VPdSi in Pnma | PBEsol | compression modulus: 184 GPa
SrGe2P2 in R-3m, rhombohedral | r²SCAN+rVV10 (remark: doubtful: it includes the strain energy of another functional's geometry) | E_form: -0.47 eV atom⁻¹
H4CuO2F2 in C2/m, monoclinic | MS-PBEl | E_onset (α = 10 μm⁻¹): 5.058 eV | optical reflectivity at a wavelength of 589 nm: 5.004 % | refractive index n (λ = 589 nm): 1.576 | k at 589 nm: 0.025 | refractive index n (λ = 193 nm): 1.463 | k at 193 nm: 0.113 [experiment: refractive index 1.522 (monoclinic, at 589 nm, middle principal value)]
SnHf3S5Se3 in P3m1, trigonal | evGW0@r²SCAN | computed bandgap: 1.41 eV
SrPbPBr in R3m, rhombohedral | N12 | mh* (harmonic average over directions): 0.796 m_0 | modulus of rigidity (Hill average): 12.66 GPa | polycrystalline Young's modulus (Hill): 31.64 GPa | C11: 57.71 GPa | C12: 15.87 GPa
B4N2PSb in Cm, monoclinic, ε_biax = -3% in the (100) plane | LDA | average DOS within approximately ±0.2 eV of the Fermi level: 0.103 states/eV per atom
C30H18 in P21/c, monoclinic, P = 6 GPa | MS1 | computed Eg^dir: 2.329 eV
CdLi2GeSe2Te2 in C2, monoclinic | r2SCAN | energy relative to the Fmm2 ordering: -5.520 meV/atom